Relaxed structures from a DFT study of the aqueous cleavage of the Si-Si bond of Si(SiH3)F2-SiH3 (a cluster model of silicon) by water; 6 further explicit waters

They can include metastable forms and fragments. Learned potentials proposed many of the starting structures.

The reactants' complex (2 F, 20 H, 7 O and 3 Si atoms, singlet), relaxed in B3LYP-D4 in a continuum of water:
32
pbc="F F F"
F -4.42 1.279 0.573
Si -2.866 0.753 0.367
F -2.08 2.102 0.852
Si -2.668 0.424 -1.951
Si -2.62 -0.993 1.919
O 1.326 0.629 2.077
O 2.204 -1.126 -2.507
O 1.283 1.351 -1.656
O 2.859 2.181 0.452
O 0.607 -2.331 -0.556
O -0.435 0.095 0.054
O 1.958 -2.06 1.858
H -3.995 0.532 -2.614
H -1.763 1.451 -2.529
H -2.111 -0.926 -2.219
H -2.258 -2.239 1.198
H -1.548 -0.661 2.892
H -3.885 -1.227 2.666
H 1.923 1.261 1.598
H 1.086 1.056 2.912
H 1.902 -0.204 -2.33
H 1.917 -1.316 -3.413
H 0.855 1.969 -2.268
H 0.556 0.977 -1.096
H 2.79 3.137 0.594
H 2.337 2.003 -0.367
H 1.16 -2.338 0.26
H 1.205 -2.004 -1.267
H 0.106 0.315 0.851
H -0.157 -0.829 -0.187
H 2.921 -2.166 1.836
H 1.809 -1.096 2.003

The products' complex (2 F, 20 H, 7 O and 3 Si atoms, singlet), relaxed in B3LYP-D4 in a continuum of water:
32
pbc="F F F"
F -1.722 -1.699 0.131
Si -1.559 -1.52 1.741
F -3.087 -1.698 2.244
Si -0.204 -3.186 2.656
Si 1.261 -1.41 -1.238
O -2.161 0.646 -1.639
O -1.034 -0.038 2.066
O 1.081 2.822 0.557
O -0.15 1.351 -3.415
O 1.971 2.391 -2.026
O 1.672 0.726 2.335
O -1.512 2.037 0.683
H -0.541 -3.32 4.095
H -0.463 -4.465 1.952
H 1.214 -2.789 2.5
H 2.621 -1.151 -1.773
H 0.342 -1.719 -2.359
H 1.316 -2.57 -0.315
H -2.117 -0.251 -1.265
H -3.059 0.73 -1.996
H -0.589 2.39 0.566
H 0.763 0.359 2.297
H 1.232 1.972 -2.535
H 1.413 2.096 1.131
H 0.071 0.577 -3.955
H -0.867 1.046 -2.811
H 2.698 1.751 -2.064
H 1.434 2.634 -0.346
H 0.786 -0.218 -0.504
H 2.234 0.031 1.961
H -1.279 0.808 1.517
H -1.768 1.665 -0.191

An intermediate (2 F, 20 H, 7 O and 3 Si atoms, singlet), relaxed in B3LYP-D4 in a continuum of water:
32
pbc="F F F"
F -0.969 -0.286 -0.087
Si -1.455 -0.034 1.651
F -1.864 0.3 3.322
Si -3.72 0.201 1.047
Si -0.474 -2.1 2.226
O 2.131 -0.126 -3.279
O 1.363 2.154 -1.976
O 2.924 -0.726 0.433
O -1.337 1.756 -1.853
O 1.828 1.608 0.44
O -0.452 1.35 1.609
O 1.027 -1.663 -1.272
H -4.547 -0.809 1.769
H -4 0.04 -0.407
H -4.232 1.541 1.455
H 0.974 -1.912 2.542
H -1.104 -2.704 3.433
H -0.549 -3.11 1.134
H 3.087 -0.281 -3.268
H 1.76 -0.756 -2.617
H 1.651 1.844 -0.569
H 1.697 1.379 -2.496
H 2.835 -1.145 1.303
H 2.288 -1.209 -0.154
H -1.753 1.418 -2.661
H -1.277 0.981 -1.254
H 0.919 1.502 0.894
H 2.286 0.691 0.469
H 0.376 2.078 -2.027
H -0.444 1.834 2.449
H 0.239 -1.221 -0.885
H 0.79 -2.597 -1.371

An intermediate (2 F, 20 H, 7 O and 3 Si atoms, singlet), relaxed in B3LYP-D4 in a continuum of water:
32
pbc="F F F"
F -0.807 -0.927 2.638
Si -0.572 0.564 1.783
F -0.154 2.038 0.883
Si -0.609 1.877 3.736
Si -2.416 0.09 0.4
O 1.581 -2.535 1.391
O 1.119 -1.414 -2.484
O 0.329 2.442 -1.726
O -0.777 0.378 -3.192
O 0.121 -3.282 -0.744
O 0.98 -0.07 1.257
O 2.173 0.549 -0.877
H -0.916 1.115 4.979
H 0.707 2.549 3.935
H -1.63 2.955 3.611
H -2.172 -1.17 -0.36
H -3.634 -0.138 1.229
H -2.74 1.157 -0.586
H 1.03 -2.899 0.643
H 1.267 -2.985 2.19
H 0.413 -0.811 -2.84
H 1.603 -1.745 -3.256
H 0.401 3.37 -1.997
H 0.031 2.449 -0.79
H -0.824 0.618 -4.129
H -0.442 1.185 -2.734
H 0.447 -2.634 -1.417
H -0.8 -3.027 -0.583
H 1.704 1.32 -1.269
H 1.197 -1.073 1.391
H 1.924 -0.203 -1.471
H 1.465 0.256 0.387

An intermediate (2 F, 20 H, 7 O and 3 Si atoms, singlet), relaxed in B3LYP-D4 in a continuum of water:
32
pbc="F F F"
F -1.703 -1.841 -0.286
Si -1.137 -1.835 1.236
F -2.487 -2.067 2.091
Si 0.388 -3.567 1.612
Si 1.95 -1.702 -1.679
O -2.04 0.637 -1.724
O -0.647 -0.344 1.623
O -0.824 4.02 0.877
O 0.521 1.156 -2.026
O 1.305 2.788 -0.267
O 1.804 0.394 1.033
O -2.371 1.782 0.84
H 0.214 -3.992 3.024
H 0.104 -4.703 0.705
H 1.761 -3.052 1.411
H 3.232 -2.235 -1.066
H 2.238 -2.009 -3.137
H 1.034 -2.869 -1.362
H -2.122 -0.303 -1.482
H -2.589 0.757 -2.515
H -1.232 4.694 0.311
H 0.3 -0.052 1.445
H 0.808 1.869 -1.312
H -1.453 3.251 0.864
H 1.026 0.26 -1.796
H -0.467 0.97 -1.923
H 1.582 2.118 0.395
H 0.546 3.279 0.148
H 1.939 -0.089 0.177
H 2.502 0.075 1.627
H -2.39 1.499 -0.099
H -1.791 1.111 1.256
